Computed values

When an O atom (bonded to 1 In, 1 Ga and 1 Zn at 1.84 to 2.14 Å) in a-InGaZnO₄ obtained at a quenching rate of 270 K ps⁻¹ (quenched, defect-free, sample ID 4) is calculated with HSE06 on r²SCAN geometries (remark: such values missed their lab check; a learned potential made the glass), the nuclear quadrupole coupling constant C_Q of ¹⁷O is 4.30 MHz.